At the r2SCAN level, SnGe2O6 (C222) (at 8 GPa) shows an electron effective mass m* of 0.30 m0.
At the r²SCAN+rVV10 level, Mg2 O6 Si1 Zr1 (R3) (remark: doubtful) shows an electron effective mass m* of 1.43 m0.